First-principles data

Compound	Symmetry	System	Theory	Remark	Vacuum work function [eV]
MgPt5Ag2	I4/mmm	(100) surface, 7.9 Å film	DFT (r2SCAN)	-	4.9
CoCuSn4	P4/mmm	(101) surface, 7.2 Å film	HSE12s	doubtful: the cells may be in different spin or electronic states, so their differences needn't come from the stated change	4.5
Ca2MgRh3	-	(10-10) thin film, with a thickness of about 10 Å, orientation given in the ordered crystal's own axes	DFT-PBEsol	-	3.1
monoclinic PdAu2Sn6 (100) surface	C2/m	thickness t = 15.1 Å	HSE12s	-	4.4
monoclinic Y8FeGa2 (100) surface	C2/m	thickness t = 8.5 Å	hybrid DFT (HSE06)	-	3.1
monoclinic Zr2CoGe2 (010) surface	C2/m	thickness t = 5.9 Å	DFT (r2SCAN)	-	4.2
orthorhombic Au2GeSb (100) surface	Pmmn	thickness t = 12.5 Å	hybrid DFT (HSE06)	-	4.5
Ag2GaAl4	R-3m	(11-20) surface, 7.5 Å film	hybrid DFT (HSE06)	-	4.3
rhombohedral Fe3Ni (0001) surface	R-3m	thickness t = 4.0 Å	hybrid DFT (HSE06)	-	3.7
trigonal Nb3VN4 (11-20) surface	P3m1	thickness t = 4.7 Å	DFT-PBEsol	-	3.6
Pd2Au6Al	C2/m	(100) surface, 14.1 Å film	hybrid DFT (HSE06)	-	4.9
tetragonal Ag7Al (100) surface	I4/mmm	thickness t = 10.1 Å	DFT (r2SCAN)	-	4.2